First-principles data

Q: What does HISS give for Y2TiRh3 (P4/mmm) (at the lattice parameters of Sc2TiRh3)?
A: The theoretical bandgap energy is 0.00 eV.